SrSiO3 [P-1, no. 2] / r2SCAN / net magnetic moment μ: 0.0 μB per atom
BiS2 [C2/m, no. 12] / rev-vdW-DF2 / V/N: 24 Å³/atom
PdSnSe2(100) [Imma, no. 74] / r²SCAN+rVV10 / VBM depth below vacuum: 4.8 eV
CuCdAlS3 [Cm, no. 8] / ensemble Monte Carlo (on r²SCAN's valleys corrected by HSE06) / (v_peak − v_d(2E_peak))/v_peak for electrons: 27 % / maximum electron drift velocity: 1.75 10⁷ cm/s / field strength at which the electron drift velocity rises to 90% of its maximum: 49 kV/cm / Monte Carlo electron mobility along the field: 500 cm2/V·s / threshold field E_th for peak electron velocity: 68 kV/cm / average electron energy at 100 kV/cm: 0.500 eV
double perovskite NiMnSc2O6 / r²SCAN+U (remark: without LO-TO splitting) / highest optical phonon frequency at Γ: 672 cm-1
AgMg2InTe4 [I-42m, no. 121] / r²SCAN+rVV10 / mass density: 4.86 g/cm³ / decomposition energy ΔE_d (compound minus competing phases): 9 meV/atom / cohesion energy: 3.10 eV per atom
GaS [R-3m] / r²SCAN+D4 / elastic shear modulus: 22 GPa / Young's modulus: 55 GPa
Pt2AuZn4 [R-3m, no. 166] / r2SCAN / formation energy per atom: -0.4 eV per atom
Rb2CuBr5 [I4mm] / r²SCAN+rVV10 / formation energy per atom: -1.2 eV per atom
Hg2Mn3O8 [C2/m, no. 12] / r²SCAN+U / net magnetic moment μ: 0.0 μB per atom
Sb4Te3 [R-3m, no. 166] / LDA / elastic shear modulus: 28 GPa / Young's modulus: 71 GPa
Li4Nb2O5 [Cmmm] / r2SCAN / calculated E_g: 0.0 eV